[r2SCAN+U] Ba2YCr2F11 [P32]: CBM effective mass = 25.00 m₀
[r2SCAN] hexagonal YPdPtIn [P-6m2]: V_zz(Pd) = -4.05 ×10²¹ V/m², EFG asymmetry (Pd) = 0.00, Pd NQCC (absolute value) = 64.7 MHz, maximum palladium nuclear quadrupole resonance (NQR) frequency = 19.4 MHz, V_zz(In) = 17.3 ×10²¹ V/m², EFG asymmetry (In) = 0.00